Q: What does LDA give for Ge8SSe7 (Pm) (remark: doubtful: it includes the strain energy of another functional's geometry)?
A: The E_form is -0.2 eV atom⁻¹.

Q: What does LDA give for AlAs3Ga2 (Imm2) (-0.8% biaxial strain in the (001) plane)?
A: The theoretical electronic band gap is 0.7 eV.

Q: What does HSE06 give for O4ScTa (P-4m2) (at 1.5 GPa)?
A: The theoretical electronic band gap is 4.1 eV.

Q: What does PBEsol give for GeNiS2 (P-3m1)?
A: The E_form is -0.2 eV atom⁻¹.

Task: estimate the PBE result for MgN2Si (R3m).
Answer: average volume per atom 11 Å³ per atom

Q: What does PET-MAD-S 1.6 (machine-learned potential) give for CN4V5 (R-3m) (at 3 GPa)?
A: The average volume per atom is 9 Å³ per atom.

Task: estimate the HSE06@PBE result for Ge2HfO8Zr (I-4) (-0.5% uniaxial strain along [110]).
Answer: theoretical direct band gap 6.053 eV

Task: estimate the PBEsol+SOC result for a two-dimensional crystal of SSeTi (remark: doubtful).
Answer: E_vac − E_CBM 5.8 eV

Q: What does rigid-ion Morse (force field) give for TiSiO4 (Cmmm) (-1% biaxial strain in the (001) plane) (remark: without LO-TO splitting)?
A: The highest optical phonon frequency at Γ is 972 1/cm.

Q: What does rSCAN give for Pb2SSe (R-3m)?
A: The average volume per atom is 28 Å³ per atom.

Task: estimate the MACE-MPA-0 (machine-learned potential) result for Ge5Sb8Si (Pm).
Answer: average volume per atom 32 Å³ per atom

Q: What does HSE06@PBE give for a two-dimensional crystal of Bi2GeTe4 (-1.6% uniaxial strain in its plane, at right angles to a shortest lattice vector)?
A: The theoretical electronic band gap is 1.4 eV.

Task: estimate the PBE result for Al3AsSb2 (P3m1) (-3% biaxial strain in the (11-20) plane) (remark: without LO-TO splitting).
Answer: highest optical phonon frequency at Γ 363 1/cm

Task: estimate the PBE result for Al2GaInO6 (R3).
Answer: hole effective mass (harmonic mean over directions) 1.840 m_e

Task: estimate the PBEsol result for GeO8SiSn2 (Pm) (-3% biaxial strain in the (001) plane).
Answer: hole effective mass (harmonic mean over directions) 2.190 m_e, E(ε) − E(0) 18.12 meV per atom and average of the two in-plane principal stresses (tension taken as positive) -9.292 GPa

Task: estimate the PET-OMat-S (machine-learned potential) result for Mn2NiAuPb2 (R3m).
Answer: Hill-averaged shear modulus GH 19.28 GPa, Young's modulus (Voigt–Reuss–Hill average) 53.21 GPa, elastic stiffness coefficient c11 97.77 GPa, elastic stiffness coefficient c12 65.01 GPa, elastic stiffness coefficient c13 59.75 GPa and elastic stiffness coefficient c33 99.27 GPa

Q: What does PBEsol give for Nb2O9Rb3Ta (Cm) (on the lattice of K3TaNb2O9)?
A: The effective mass of electrons is 0.48 m_e.

Task: estimate the PET-OMat-S (machine-learned potential) result for Al2NP (R3m).
Answer: E_form -0.7 eV atom⁻¹

Task: estimate the PBEsol result for TiZn2 (P63/mmc) (on the lattice of MgZn2) (remark: doubtful).
Answer: mean density of states in a window of roughly ±0.4 eV centred on EF 1.161 states/eV per atom

Task: estimate the RPBE result for ZrVP (Pnma) (-1.5% biaxial strain in the (100) plane).
Answer: mean density of states in a window of roughly ±0.4 eV centred on EF 0.501 states/eV per atom

Task: estimate the PBEsol result for AlFePtRh (Pmmm) (at 3 GPa).
Answer: net magnetic moment μ 0.9 μ_B/atom

Task: estimate the PBEsol result for ThCr2Si2-type As2BaFe2 (+1.6% uniaxial strain along [001], other dimensions held).
Answer: theoretical electronic band gap 0.0 eV
As measured, unstrained As2BaFe2 (phase not stated) has a band gap of 0 eV (a metal, no gap).

Q: What does PBE give for a two-dimensional crystal of Sb2Te3 (-1.5% biaxial strain in its plane)?
A: The E(ε) − E(0) is 3.953 meV per atom and the average in-plane stress (tensile positive) is -1.196 N/m.

Task: estimate the HSE06 result for InN4Sc2Y (R-3m) (-2.4% uniaxial strain along [0001]).
Answer: theoretical direct band gap 2.753 eV